r2SCAN+rVV10 gives the band of the rock of CH3 bonded to Si (mixed with the antisymmetric Si-C stretch of CH3 bonded to Si; the 3rd highest in wavenumber of 3 such; one mode per cell) at the reacting site after the step O-H* + SiMe3(OMe) → O-SiMe2(OMe)* + CH4 on α-cristobalite SiO2(101) surface with 4.9 single silanol groups per nm² (A_cell = 1.6 nm²) (remark: such values missed their lab check in r2SCAN+rVV10; the product may have lower forms; less sure, as it couples to atoms that were held) a harm. freq. of 692 cm⁻¹ and an ω_harm (D in place of H) of 551 cm⁻¹.